Q: What does BLYP give for a neutral vacant indium site (site 1 of 4) in AlGa3In4P8 (space group Pm, No. 6) (cell size N_atoms = 32) (remark: doubtful)?
A: The M_tot per cell is 0.993 μB.